Within r2SCAN, Ba4CuAgO8 in #65 is found to have a near-Fermi-level density of states (DOS, window half-width ≈ 0.4 eV) of 0.503 states/eV per atom and an enthalpy of mixing ΔH_mix from the I4/mmm end members Ba2CuO4 and Ba2AgO4 of -0.413 meV per atom. Within PBEsol, O substituting for C in Mo3Al2C in #213 (1 in 4) is found to have a near-Fermi-level density of states (DOS, window half-width ≈ 0.4 eV) of 0.682 states/eV per atom. Within HSE12s, Nb2PtPd9 in #123 is found to have a near-Fermi-level density of states (DOS, window half-width ≈ 0.4 eV) of 0.331 states/eV per atom. NbW4CN4 in P3m1 was studied in HSE06, where its near-Fermi-level density of states (DOS, window half-width ≈ 0.4 eV) equals 0.317 states/eV per atom.